Q: What does r2SCANh give for Ga15AlN16 (P3m1)?
A: The calculated band-gap energy (incl. SOC) is 3.26 eV, the ρ_calc is 6.00 g/cm^3 and the energy relative to the most stable decomposition products is 1 meV/atom.

Q: What does r²SCAN give for β-lithium phosphate?
A: The magnetic moment is 0.00 μB per atom.

Q: What does r²SCAN give for Sn2Mg2Th (P4/mmm)?
A: The atomic volume is 25.6 Å³ per atom.

Task: estimate the r2SCAN+rVV10 result for the AlZrAu2 (110) surface (Fm-3m).
Answer: surface energy per unit area 1.62 J m⁻²

Q: What does r²SCAN give for GaIr2Y2 (Immm)?
A: The atomic volume is 20.1 Å³ per atom.

Q: What does r²SCAN give for Zn16SbS15 (I-43m)?
A: The atomic volume is 20.1 Å³ per atom.

Task: estimate the GGA-PBEsol result for ScAu2In (Fm-3m).
Answer: bulk elastic modulus 121 GPa

Task: estimate the r²SCAN result for thallium(I) orthoborate (P63/m).
Answer: elongation of the Wulff shape 1, Wulff shape flatness 1.13, proportion of the equilibrium particle surface occupied by the dominant facet type 52 %, Wulff-averaged surface energy 0.18 J m⁻², nanoparticle formation energy (size 5 nm) -1.424 eV per atom and sphericity Ψ of the equilibrium particle shape 0.91